Relaxed structures from a DFT study of these cases:
- an O vacancy with added H near the interface of monoclinic HfO2(001) on amorphous SiO2
- an O vacancy near the interface of monoclinic HfO2(001) on amorphous SiO2

They can include metastable forms and reference structures, such as a clean host or a free molecule. Learned potentials proposed many of the starting structures, and made any amorphous part.

A periodic cell (HHf50O177Si39, charge +1), relaxed in r2SCAN:
267
Lattice="11.4649 0 0 0.1224 11.5557 0 0 0 26.6217" pbc="T T T"
O 0.532 4.078 0.042
O 10.487 1.834 0.093
O 2.883 8.642 0.083
O 7.937 8.841 0.106
O 3.444 11.318 0.085
O 1.178 6.73 0.205
O 6.137 4.16 0.298
O 2.777 2.292 0.507
O 9.649 5.292 0.534
O 0.589 9.308 0.506
O 7.449 0.254 0.614
O 5.466 7.011 0.739
Hf 5.676 11.401 0.665
Hf 3.556 6.78 0.928
Hf 9.995 9.017 0.963
Hf 0.776 2.235 1.208
Hf 7.751 4.496 1.225
Hf 9.121 0.789 1.387
Hf 4.715 3.189 1.374
Hf 2.404 10.098 1.538
Hf 0.133 5.582 1.572
Hf 6.823 7.994 1.665
O 1.186 0.314 1.771
O 8.303 2.692 1.802
O 3.607 4.904 1.75
O 5.848 9.73 1.883
O 10.633 7.356 1.998
O 5.47 1.452 2.362
O 10.129 10.695 2.397
O 0.911 3.773 2.536
O 7.747 6.169 2.454
O 3.286 8.355 2.562
O 10.811 1.751 2.735
O 8.613 8.674 2.716
O 6.295 4.027 2.821
O 1.666 6.274 2.828
O 3.851 10.969 2.775
O 3.536 2.854 3.225
O 10.326 5.118 3.231
O 8.137 0.562 3.276
O 1.244 9.739 3.269
O 5.884 7.581 3.488
Hf 0.211 0.004 3.641
Hf 7.142 2.297 3.672
Hf 2.62 4.623 3.685
Hf 9.495 6.973 3.695
Hf 4.833 9.352 3.735
Hf 3.975 1.057 4.014
Hf 10.858 3.357 4.14
Hf 1.771 7.936 4.116
Hf 8.667 10.307 4.082
Hf 6.318 5.693 4.158
O 1.936 0.79 4.408
O 8.854 3.038 4.508
O 4.321 5.389 4.479
O 6.654 10.036 4.452
O 11.225 7.567 4.561
O 5.864 1.32 5.032
O 10.547 10.55 5.048
O 1.307 3.639 5.1
O 8.218 5.932 5.109
O 3.646 8.25 5.157
O 11.146 1.471 5.339
O 4.37 10.728 5.345
O 6.601 3.787 5.396
O 2.062 6.081 5.419
O 8.943 8.393 5.364
O 3.595 2.055 5.903
O 1.363 8.982 5.921
O 8.281 11.313 5.921
O 10.497 4.392 5.954
O 5.955 6.603 6.047
Hf 1.594 1.737 6.27
Hf 8.484 4.062 6.337
Hf 10.848 8.639 6.32
Hf 6.28 10.971 6.28
Hf 3.928 6.364 6.365
Hf 9.902 0.423 6.701
Hf 5.315 2.755 6.705
Hf 3.105 9.661 6.732
Hf 0.776 5.061 6.769
Hf 7.699 7.354 6.764
O 2.136 11.452 7.048
O 8.976 2.248 7.149
O 6.714 9.133 7.098
O 4.377 4.545 7.152
O 11.322 6.864 7.222
O 6.215 1.062 7.656
O 1.657 3.357 7.715
O 10.883 10.289 7.654
O 8.569 5.667 7.759
O 4.002 7.965 7.768
O 4.781 10.534 7.928
O 0.101 1.297 7.956
O 7.018 3.631 8.019
O 2.445 5.923 8.045
O 9.353 8.209 8.016
O 8.816 0.085 8.518
O 4.278 2.441 8.546
O 2.015 9.311 8.52
O 11.137 4.699 8.614
O 6.652 7.037 8.677
Hf 7.908 1.869 8.904
Hf 5.665 8.82 8.927
Hf 1.088 11.119 8.88
Hf 3.324 4.218 8.969
Hf 10.25 6.541 9.018
Hf 4.704 0.606 9.268
Hf 0.187 2.887 9.349
Hf 9.384 9.836 9.348
Hf 7.069 5.219 9.406
Hf 2.507 7.56 9.441
O 2.705 0.281 9.671
O 7.394 9.53 9.729
O 9.645 2.424 9.901
O 5.097 4.893 9.881
O 0.537 7.097 9.907
O 6.586 0.843 10.245
O 11.263 10.118 10.221
O 2.024 3.179 10.309
O 8.96 5.419 10.367
O 4.44 7.735 10.396
O 5.123 10.239 10.504
O 0.447 0.989 10.572
O 7.335 3.304 10.595
O 2.841 5.606 10.645
O 9.69 7.921 10.714
O 4.34 1.622 11.087
O 2.107 8.826 11.117
O 8.966 10.974 11.126
O 11.262 3.913 11.233
Hf 9.258 3.769 11.441
Hf 2.308 1.222 11.525
O 6.733 6.129 11.539
Hf 4.719 5.949 11.635
Hf 7.047 10.475 11.582
Hf 0.124 8.211 11.695
Hf 6.124 2.158 11.82
Hf 3.842 9.484 11.9
Hf 10.753 11.453 11.864
Hf 1.584 4.599 12.044
Hf 8.401 7.086 12.392
O 7.539 8.804 12.409
O 2.978 11.151 12.359
O 5.096 3.843 12.572
O 1.467 6.855 12.587
O 10.982 9.769 12.729
O 7.225 0.682 12.832
O 2.578 2.899 12.838
O 4.012 7.727 12.998
O 7.85 2.942 13.128
O 9.321 4.875 13.133
O 10.471 7.012 13.138
O 5.445 10.517 13.068
O 0.611 0.689 13.184
O 3.314 5.4 13.276
O 4.79 1.577 13.627
Si 4.023 3.089 13.576
O 0.464 4.744 13.648
Si 2.731 6.892 13.601
Si 8.535 1.372 13.672
H 7.995 3.715 13.707
Si 10.581 5.55 13.951
Si 5.027 0.021 14.26
O 1.582 9.854 14.28
O 8.076 6.907 14.362
Si 0.821 11.32 14.51
O 3.857 3.495 15.083
O 2.309 7.425 15.068
O 3.919 11 15.088
O 10.792 11.027 15.107
O 8.226 1.591 15.289
O 6.151 0.195 15.386
O 10.397 5.362 15.546
Si 1.591 8.808 15.538
O 8.946 9.114 15.515
O 1.546 0.449 15.725
Si 8.226 7.664 15.77
O 11.504 8.613 15.921
Si 10.335 9.752 16.015
Si 6.9 1.344 16.233
Si 2.904 11.124 16.328
O 6.015 2.719 16.373
O 6.765 7.839 16.408
Si 4.622 3.567 16.498
O 2.403 9.611 16.703
O 4.804 5.147 16.766
O 9.056 6.917 16.974
Si 10.269 5.855 17.087
O 10.206 10.262 17.52
O 3.448 0.317 17.578
O 3.574 2.961 17.551
O 0.184 6.555 17.554
O 7.174 0.772 17.718
O 4.579 7.697 17.656
Si 6.09 8.304 17.787
Si 4.222 6.131 17.927
O 6.33 9.889 17.866
O 2.642 5.966 18.114
O 10.015 4.7 18.233
Si 3.1 1.681 18.399
O 1.519 1.693 18.693
Si 7.025 11.068 18.734
Si 1.227 6.358 18.769
Si 10.061 10.566 19.087
O 6.674 7.678 19.178
O 5.004 5.641 19.252
O 10.755 0.358 19.424
O 8.466 10.688 19.391
O 1.357 7.718 19.614
O 3.983 1.717 19.73
Si 10.724 4.378 19.695
O 0.671 5.176 19.719
Si 0.392 1.457 19.842
O 10.755 9.369 19.935
O 5.933 11.35 19.887
O 11.024 2.824 19.97
Si 6.167 6.417 20.056
O 7.411 5.443 20.329
Si 0.745 8.909 20.494
O 1.828 10.126 20.458
Si 4.827 0.765 20.717
O 9.821 4.855 20.953
O 1.185 1 21.203
O 5.863 1.687 21.531
O 5.486 6.81 21.483
Si 8.348 5 21.57
Si 2.196 11.236 21.597
O 3.803 11.538 21.59
O 5.239 4.177 21.975
O 0.571 8.459 22.046
O 7.768 3.578 22.156
Si 6.266 2.987 22.377
Si 5.042 5.681 22.557
O 8.304 6.171 22.717
O 1.701 10.606 23.031
O 3.545 5.809 23.088
Si 0.745 9.317 23.405
O 6.069 2.478 23.913
O 5.996 5.807 23.861
O 10.767 9.783 23.948
Si 7.386 6.582 24.006
O 10.13 0.683 24.316
O 1.699 4.682 24.349
O 7.108 8.148 24.26
O 11.234 2.974 24.404
Si 3.213 5.167 24.545
O 8.273 10.403 24.491
O 3.532 1.421 24.58
O 1.336 8.389 24.59
O 10.695 5.489 24.753
Si 9.804 10.75 24.79
Si 4.807 2.426 24.896
O 4.127 3.88 24.937
Si 0.325 4.351 25.052
Si 11.087 1.601 25.192
O 8.127 6.01 25.34
Si 7.268 9.403 25.286
O 1.122 1.063 25.666
O 3.449 6.22 25.693
O 5.935 10.189 25.711
Si 9.679 6.203 25.779
Si 2.757 1.087 25.967
O 10.135 7.714 26.004
Si 1.382 8.211 26.186
O 5.212 1.822 26.369
O 9.97 10.76 26.413

A periodic cell (HHf50O177Si39, charge +1), relaxed in r2SCAN:
267
Lattice="11.4649 0 0 0.1224 11.5557 0 0 0 26.6217" pbc="T T T"
O 0.532 4.086 0.042
O 10.484 1.845 0.091
O 2.885 8.649 0.087
O 7.939 8.855 0.11
O 3.442 11.322 0.086
O 1.182 6.735 0.206
O 6.126 4.165 0.285
O 2.772 2.297 0.506
O 9.651 5.298 0.542
O 0.59 9.313 0.509
O 7.45 0.264 0.611
O 5.47 7.014 0.743
Hf 5.676 11.412 0.662
Hf 3.558 6.787 0.925
Hf 9.994 9.027 0.965
Hf 0.773 2.242 1.208
Hf 7.74 4.509 1.213
Hf 9.119 0.801 1.387
Hf 4.709 3.199 1.369
Hf 2.403 10.105 1.542
Hf 0.132 5.59 1.574
O 3.596 4.911 1.743
Hf 6.823 8.006 1.667
O 1.183 0.321 1.771
O 8.296 2.705 1.794
O 5.843 9.741 1.88
O 10.632 7.366 1.998
O 5.467 1.461 2.358
O 7.746 6.178 2.449
O 10.126 10.705 2.396
O 0.91 3.781 2.537
O 3.285 8.363 2.564
O 10.809 1.761 2.735
O 8.612 8.685 2.719
O 6.287 4.042 2.805
O 1.662 6.285 2.831
O 3.847 10.979 2.778
O 3.538 2.866 3.228
O 10.332 5.131 3.238
O 8.136 0.575 3.276
O 1.244 9.749 3.275
O 5.888 7.597 3.489
Hf 0.209 0.013 3.643
Hf 7.136 2.311 3.661
Hf 2.616 4.633 3.685
Hf 9.495 6.984 3.696
Hf 4.83 9.364 3.736
Hf 3.97 1.067 4.014
Hf 10.859 3.366 4.14
Hf 6.316 5.704 4.149
Hf 1.768 7.945 4.12
Hf 8.664 10.319 4.084
O 1.932 0.804 4.405
O 8.853 3.049 4.497
O 4.316 5.414 4.465
O 6.65 10.052 4.451
O 11.221 7.582 4.563
O 5.862 1.329 5.03
O 10.545 10.561 5.049
O 1.307 3.648 5.101
O 8.216 5.943 5.103
O 3.643 8.263 5.157
O 11.145 1.481 5.342
O 4.365 10.739 5.346
O 6.594 3.795 5.366
O 2.056 6.089 5.418
O 8.942 8.404 5.37
O 3.592 2.055 5.906
O 1.362 8.979 5.935
O 8.278 11.322 5.925
O 10.497 4.396 5.957
O 5.954 6.609 6.042
Hf 1.591 1.746 6.273
Hf 8.479 4.073 6.318
Hf 10.846 8.643 6.33
Hf 6.276 10.983 6.282
Hf 3.925 6.381 6.356
Hf 9.899 0.434 6.701
Hf 5.32 2.76 6.69
Hf 3.102 9.679 6.736
Hf 0.772 5.069 6.772
Hf 7.695 7.367 6.764
O 2.113 11.457 7.043
O 8.978 2.262 7.142
O 4.367 4.549 7.124
O 6.71 9.145 7.092
O 11.309 6.863 7.222
O 6.221 1.074 7.659
O 1.652 3.364 7.719
O 8.57 5.673 7.75
O 10.881 10.302 7.654
O 3.996 7.977 7.762
O 4.78 10.551 7.929
O 0.092 1.313 7.969
O 7.009 3.649 7.964
O 2.445 5.934 8.036
O 9.352 8.216 8.033
O 8.822 0.107 8.526
O 4.288 2.453 8.54
O 2.022 9.331 8.537
O 11.137 4.703 8.636
O 6.647 7.052 8.665
Hf 7.9 1.896 8.89
Hf 3.333 4.222 8.935
Hf 5.661 8.829 8.922
Hf 1.072 11.129 8.891
Hf 10.235 6.54 9.031
Hf 4.714 0.625 9.287
Hf 0.165 2.887 9.366
Hf 7.072 5.218 9.373
Hf 2.5 7.572 9.43
Hf 9.378 9.862 9.353
O 2.701 0.306 9.649
O 7.393 9.522 9.726
O 5.086 4.933 9.85
O 9.638 2.452 9.908
O 0.53 7.106 9.895
O 11.261 10.107 10.223
O 6.616 0.849 10.253
O 2.022 3.2 10.309
O 8.923 5.449 10.368
O 4.43 7.738 10.393
O 7.288 3.35 10.505
O 5.121 10.24 10.504
O 0.441 0.995 10.59
O 2.837 5.589 10.624
O 9.693 7.905 10.757
O 4.353 1.607 11.096
O 2.099 8.782 11.14
O 8.959 10.944 11.135
O 11.268 3.927 11.309
Hf 2.33 1.2 11.516
Hf 9.202 3.761 11.471
Hf 4.738 5.926 11.63
O 6.719 6.14 11.558
Hf 7.034 10.446 11.595
Hf 0.125 8.219 11.694
Hf 6.219 2.15 11.839
Hf 1.624 4.58 11.942
Hf 3.853 9.453 11.899
Hf 10.736 11.465 11.908
O 2.945 11.107 12.322
Hf 8.407 7.071 12.372
O 7.509 8.765 12.421
O 5.102 3.824 12.553
O 1.43 6.754 12.552
O 10.991 9.771 12.739
O 8.025 2.757 12.838
O 2.563 2.896 12.833
O 7.145 0.555 12.889
O 3.987 7.672 12.98
O 9.326 4.944 13.098
O 5.394 10.44 13.083
O 0.622 0.696 13.21
O 10.522 7.056 13.209
O 3.273 5.349 13.265
Si 4.035 3.058 13.55
Si 8.532 1.321 13.582
O 4.793 1.552 13.618
Si 2.7 6.848 13.567
O 0.435 4.725 13.787
Si 10.459 5.629 14.014
O 1.583 9.842 14.28
Si 5.164 11.55 14.25
O 8.19 6.91 14.39
Si 0.828 11.311 14.522
H 0.653 4.205 14.57
O 2.258 7.387 15.027
O 3.844 3.473 15.058
O 3.911 11.014 15.08
O 10.805 11.022 15.122
O 8.204 1.595 15.202
O 6.144 0.152 15.397
Si 1.586 8.788 15.528
O 10.4 5.327 15.601
O 8.943 9.147 15.58
O 1.546 0.427 15.752
Si 8.256 7.679 15.794
O 11.503 8.603 15.935
Si 10.352 9.764 16.044
Si 6.921 1.327 16.182
Si 2.914 11.098 16.332
O 6.001 2.68 16.36
O 6.78 7.808 16.406
Si 4.617 3.529 16.475
O 2.427 9.571 16.684
O 4.788 5.11 16.757
O 9.087 6.938 17.008
Si 10.273 5.86 17.146
O 3.549 2.922 17.512
O 10.274 10.284 17.548
O 3.439 0.274 17.603
O 0.219 6.524 17.563
O 7.223 0.756 17.67
O 4.597 7.668 17.653
Si 6.104 8.288 17.783
Si 4.246 6.101 17.929
O 6.345 9.873 17.855
O 2.667 5.946 18.15
O 10.02 4.712 18.291
Si 3.097 1.657 18.395
O 1.517 1.68 18.702
Si 7.046 11.069 18.698
Si 1.254 6.356 18.795
Si 10.076 10.574 19.111
O 5.053 5.609 19.238
O 6.692 7.669 19.176
O 8.475 10.68 19.379
O 10.751 0.369 19.48
O 1.371 7.73 19.613
O 3.99 1.726 19.719
Si 10.745 4.386 19.749
O 0.687 5.191 19.76
O 5.952 11.373 19.846
Si 0.407 1.458 19.87
O 11.053 2.834 20.005
O 10.764 9.372 19.958
Si 6.192 6.407 20.055
O 7.447 5.452 20.348
Si 0.76 8.916 20.503
O 1.841 10.134 20.46
Si 4.848 0.772 20.694
O 9.845 4.856 21.009
O 1.216 1.006 21.222
O 5.881 1.692 21.515
O 5.49 6.803 21.472
Si 8.363 5.005 21.603
Si 2.226 11.237 21.602
O 3.833 11.535 21.574
O 5.244 4.177 21.971
O 0.595 8.46 22.053
O 7.773 3.583 22.177
Si 6.269 2.986 22.376
Si 5.044 5.681 22.552
O 8.311 6.176 22.746
O 1.734 10.604 23.035
O 3.547 5.813 23.08
Si 0.765 9.323 23.409
O 6.059 2.472 23.907
O 5.993 5.808 23.861
O 10.788 9.801 23.945
Si 7.379 6.585 24.025
O 10.126 0.694 24.315
O 1.69 4.709 24.348
O 7.099 8.15 24.273
O 11.241 2.981 24.402
Si 3.211 5.178 24.54
O 8.284 10.397 24.484
O 3.523 1.422 24.578
O 1.343 8.391 24.595
O 10.68 5.49 24.755
Si 9.812 10.756 24.788
Si 4.797 2.428 24.891
O 4.115 3.882 24.926
Si 0.322 4.361 25.052
Si 11.086 1.609 25.191
Si 7.271 9.412 25.288
O 8.115 6.013 25.365
O 1.117 1.064 25.668
O 3.458 6.228 25.689
O 5.94 10.204 25.706
Si 9.674 6.209 25.788
Si 2.751 1.089 25.968
O 10.131 7.72 26.005
Si 1.385 8.217 26.191
O 5.204 1.828 26.365
O 9.975 10.767 26.41

A periodic cell (HHf50O177Si39, charge +1), relaxed in r2SCAN:
267
Lattice="11.4649 0 0 0.1224 11.5557 0 0 0 26.6217" pbc="T T T"
O 10.5 1.841 0.104
O 0.525 4.085 0.056
O 2.902 8.646 0.1
O 7.954 8.839 0.094
O 3.457 11.33 0.078
O 1.188 6.737 0.227
O 6.181 4.162 0.286
O 2.799 2.305 0.505
O 9.659 5.326 0.511
O 0.611 9.322 0.519
O 7.475 0.271 0.605
Hf 5.705 11.414 0.643
O 5.477 7.018 0.763
Hf 3.565 6.79 0.966
Hf 10.014 9.031 0.967
Hf 0.796 2.25 1.209
Hf 7.783 4.513 1.224
Hf 9.143 0.8 1.39
Hf 4.747 3.202 1.355
Hf 2.429 10.117 1.54
Hf 0.144 5.593 1.575
Hf 6.844 8.012 1.66
O 1.207 0.329 1.768
O 8.337 2.712 1.807
O 3.636 4.905 1.753
O 5.873 9.754 1.878
O 10.655 7.373 2.004
O 5.499 1.473 2.35
O 7.772 6.193 2.449
O 10.155 10.713 2.404
O 0.937 3.793 2.539
O 3.315 8.382 2.574
O 10.84 1.77 2.742
O 8.636 8.697 2.721
O 6.323 4.052 2.808
O 1.703 6.295 2.816
O 3.875 10.993 2.775
O 3.574 2.877 3.226
O 10.338 5.133 3.225
O 8.157 0.58 3.271
O 1.271 9.761 3.275
O 5.919 7.617 3.491
Hf 0.245 0.028 3.644
Hf 7.173 2.324 3.661
Hf 2.654 4.642 3.679
Hf 9.523 6.999 3.699
Hf 4.867 9.383 3.731
Hf 4.005 1.081 4.008
Hf 10.893 3.379 4.141
Hf 6.348 5.722 4.144
Hf 1.799 7.957 4.115
Hf 8.706 10.335 4.084
O 1.965 0.83 4.397
O 8.888 3.044 4.519
O 4.348 5.439 4.458
O 6.691 10.063 4.456
O 11.253 7.583 4.572
O 5.896 1.353 5.027
O 1.338 3.667 5.095
O 8.245 5.965 5.098
O 10.583 10.58 5.052
O 3.675 8.284 5.153
O 4.405 10.758 5.343
O 11.182 1.503 5.35
O 6.633 3.824 5.365
O 2.089 6.112 5.408
O 8.983 8.43 5.381
O 3.63 2.072 5.906
O 10.53 4.445 5.939
O 1.398 8.998 5.924
O 8.32 11.37 5.915
O 5.987 6.644 6.038
Hf 1.631 1.773 6.268
Hf 8.518 4.101 6.318
Hf 3.958 6.415 6.346
Hf 10.888 8.669 6.334
Hf 6.322 11.009 6.271
Hf 9.942 0.453 6.709
Hf 5.356 2.797 6.683
Hf 3.137 9.697 6.724
Hf 0.804 5.102 6.76
Hf 7.722 7.4 6.763
O 2.137 11.469 7.015
O 4.392 4.579 7.1
O 6.771 9.194 7.112
O 9.075 2.313 7.19
O 11.371 6.912 7.257
O 10.922 10.322 7.648
O 6.276 1.105 7.652
O 1.678 3.401 7.698
O 8.603 5.717 7.731
O 4.033 8.009 7.759
O 4.827 10.579 7.922
O 0.136 1.326 7.984
O 7.061 3.675 7.954
O 2.473 5.974 8.024
O 9.389 8.241 8.07
O 8.843 0.116 8.525
O 4.35 2.501 8.534
O 2.044 9.352 8.523
O 11.158 4.742 8.615
O 6.686 7.107 8.654
Hf 7.964 1.933 8.901
Hf 3.376 4.278 8.93
Hf 5.692 8.872 8.934
Hf 1.132 11.153 8.873
Hf 10.297 6.588 9.058
Hf 4.812 0.66 9.239
Hf 0.206 2.936 9.35
Hf 7.139 5.273 9.346
Hf 2.54 7.591 9.439
Hf 9.386 9.881 9.37
O 2.778 0.371 9.571
O 5.144 5.002 9.795
O 7.403 9.56 9.787
O 9.687 2.339 10.037
O 0.56 7.146 9.993
O 11.242 10.271 10.211
O 6.686 0.897 10.255
O 2.064 3.25 10.257
O 8.997 5.479 10.312
O 4.452 7.814 10.377
O 7.368 3.415 10.483
O 5.123 10.303 10.535
O 0.548 1.108 10.619
O 2.885 5.656 10.599
O 9.77 8.005 10.848
O 4.45 1.656 11.04
O 2.112 8.858 11.106
O 11.289 3.932 11.226
O 8.975 10.97 11.179
Hf 2.498 1.32 11.391
Hf 9.248 3.839 11.483
O 6.799 6.234 11.509
Hf 4.803 5.997 11.569
Hf 7.024 10.504 11.65
Hf 10.571 0.176 11.736
Hf 6.282 2.241 11.828
Hf 0.208 8.274 11.784
Hf 3.814 9.552 11.924
Hf 1.6 4.642 11.978
O 2.788 11.188 12.28
O 5.181 3.958 12.436
Hf 8.428 7.14 12.474
O 7.53 8.867 12.517
O 1.541 6.825 12.558
O 11.332 10.131 12.697
O 2.633 2.952 12.778
O 7.177 0.633 12.892
O 8.027 2.882 12.879
O 9.426 5.1 13.03
O 4.036 7.727 12.959
O 5.288 10.615 13.11
O 3.399 5.345 13.2
O 10.588 7.207 13.318
O 0.376 0.7 13.452
O 4.927 1.798 13.54
Si 4.08 3.308 13.492
Si 8.507 1.44 13.627
O 0.508 4.782 13.619
Si 2.813 6.825 13.573
Si 10.665 5.648 13.964
H 0.364 1.429 14.084
O 1.569 9.356 14.111
Si 4.947 0.248 14.206
Si 0.504 10.688 14.252
O 8.026 6.87 14.4
O 3.505 0.12 14.878
O 3.918 3.607 15.029
O 10.548 10.331 14.989
O 2.463 7.151 15.11
O 8.105 1.653 15.232
O 5.994 0.227 15.415
O 10.496 5.381 15.55
Si 1.859 8.597 15.55
O 1.239 11.379 15.62
Si 8.13 7.26 15.955
Si 2.754 11.128 16.112
Si 6.827 1.363 16.219
O 9.225 8.432 16.152
O 0.447 8.52 16.305
Si 10.505 9.368 16.285
O 2.939 9.519 16.315
O 5.919 2.706 16.475
Si 4.53 3.557 16.517
O 6.684 7.724 16.459
O 4.684 5.111 16.91
O 8.592 6.097 17.014
Si 10.098 5.521 17.128
O 3.375 2.901 17.429
O 3.069 0.283 17.473
O 4.438 7.686 17.638
O 10.405 10.253 17.608
O 7.174 0.724 17.663
O 11.207 6.512 17.783
Si 5.954 8.275 17.777
O 6.245 9.857 17.803
O 2.395 6.033 17.987
Si 4.005 6.151 17.96
O 10.107 4.25 18.166
Si 2.91 1.647 18.326
Si 6.993 11.017 18.659
O 1.365 1.754 18.763
Si 1.008 6.315 18.78
Si 10.044 10.528 19.146
O 6.496 7.688 19.199
O 8.428 10.592 19.3
O 4.684 5.75 19.375
O 10.664 0.338 19.562
O 3.905 1.605 19.579
O 1.212 7.648 19.646
Si 10.69 4.227 19.717
O 0.623 5.055 19.721
O 5.937 11.332 19.838
Si 0.328 1.411 19.969
Si 5.971 6.439 20.077
O 10.672 9.344 20.06
O 10.973 2.755 20.276
O 7.201 5.419 20.268
O 1.787 10.04 20.472
Si 4.78 0.735 20.614
Si 0.672 8.851 20.551
O 9.671 4.893 20.783
O 1.196 0.914 21.257
O 5.746 1.738 21.416
Si 8.22 5.005 21.456
O 3.809 11.474 21.521
O 5.427 6.853 21.552
Si 2.213 11.148 21.596
O 5.166 4.207 22.004
O 7.692 3.571 22.062
O 0.554 8.396 22.103
Si 6.191 2.988 22.31
Si 5.005 5.705 22.61
O 8.228 6.168 22.615
O 1.768 10.525 23.046
O 3.517 5.842 23.155
Si 0.771 9.277 23.436
O 6.043 2.431 23.837
O 5.991 5.814 23.891
Si 7.389 6.589 23.953
O 10.814 9.793 23.983
O 7.123 8.156 24.231
O 10.142 0.688 24.321
O 11.193 2.997 24.418
O 1.733 4.6 24.385
O 8.304 10.397 24.486
O 3.53 1.429 24.572
Si 3.222 5.148 24.593
O 1.357 8.348 24.616
O 10.76 5.536 24.748
Si 9.829 10.754 24.8
Si 4.821 2.413 24.87
O 4.177 3.881 24.954
Si 0.332 4.352 25.062
Si 11.087 1.615 25.198
O 8.183 6.026 25.258
Si 7.29 9.399 25.269
O 1.13 1.094 25.667
O 3.443 6.191 25.75
O 5.962 10.194 25.699
Si 9.71 6.235 25.753
Si 2.765 1.101 25.964
O 10.161 7.744 26.003
Si 1.4 8.213 26.211
O 5.24 1.821 26.344
O 9.986 10.774 26.424
